Crystal  Space group  Functional  Result  experiment
Ca$_{2}$V$_{2}$O$_{7}$  Pnma  r2SCAN+U  density ρ 3.05 g cm⁻³; ΔE vs. competing phases 25 meV per atom  -
ZnAl$_{3}$GeN$_{5}$  P2$_{1}$  DFT (r2SCAN)  density ρ 4.45 g cm⁻³; ΔE vs. competing phases 3 meV per atom; cohesion energy 5.12 eV atom⁻¹  -
Zn$_{4}$Si$_{10}$O$_{23}$F$_{2}$  P1  DFT (r2SCAN)  density ρ 2.87 g cm⁻³; ΔE vs. competing phases 28 meV per atom; cohesion energy 5.82 eV atom⁻¹  -
YTa$_{2}$NbO$_{6}$  Cmcm  DFT-PBEsol  density ρ 8.48 g cm⁻³; ΔE vs. competing phases -3 meV per atom  -
Se$_{2}$S  P2$_{1}$/c  DFT (r2SCAN)  density ρ 3.60 g cm⁻³; ΔE vs. competing phases 42 meV per atom; cohesion energy 2.63 eV atom⁻¹  -
PbCO$_{3}$  P6$_{3}$mc  rev-vdW-DF2  density ρ 6.56 g cm⁻³; ΔE vs. competing phases 25 meV per atom  PbCO3 (cerussite, Pnma): density = 6.582 g/cm³ (299 K, X-ray)
Tl$_{2}$PbO$_{2}$  R$\bar{3}$m  DFT (r2SCAN)  density ρ 9.97 g cm⁻³; cohesion energy 3.33 eV atom⁻¹  -
ThAl3C3  P63/mmc  DFT (r2SCAN)  density ρ 6.30 g cm⁻³; ΔE vs. competing phases 27 meV per atom; cohesion energy 5.98 eV atom⁻¹; DOS at E$_{F}$ 0.21 per eV per atom  -